clean RuAl(110) slab, surface Ru atom (bonded to 6 Al and 4 Ru, and to O and Ru of the adsorbate; 0.1 Å below the adsorbate-free surface's top heavy atom; one of 2 alike) beside reacted RuO4 (split into O2Ru (on Al and Ru) and 2 × O (on Al and Ru)), adsorbate coverage of 1.00 per nm² | PBEsol ΔSCF on r²SCAN+rVV10 geometries (remark: its lab check passed, but had no case like this; other products may be lower) | binding energy offset of the ruthenium 3d5/2 photoemission peak from the substrate's own peak 0.33 eV